Ge2O6Zr in P-31m
functional: r2SCAN
theoretical Kane energy of the transition across the least direct gap: 0.23 eV

Ga2GeTe in I-42d, gap: HSE06, wavelength: 589, thickness: 500
functional: r2SCAN
theoretical Kane energy of the transition across the least direct gap: 11.26 eV

CaSiSr in Pnma
functional: r2SCAN
theoretical Kane energy of the transition across the least direct gap: 0.00 eV

Y3InSe6 in Cmc21
functional: r2SCAN
theoretical Kane energy of the transition across the least direct gap: 0.00 eV

tetragonal spinel Mn2O4Zn
functional: r2SCAN
theoretical Kane energy of the transition across the least direct gap: 0.33 eV

In2O7V2 in C2/m, gap: HSE06, wavelength: 589, thickness: 500
functional: r2SCAN+U
theoretical Kane energy of the transition across the least direct gap: 0.46 eV

CrLaOTe2 in Pnma
functional: r2SCAN
theoretical Kane energy of the transition across the least direct gap: 0.00 eV

takedaite (B2Ca3O6), gap: HSE06, wavelength: 589, thickness: 500
functional: r2SCAN
theoretical Kane energy of the transition across the least direct gap: 0.00 eV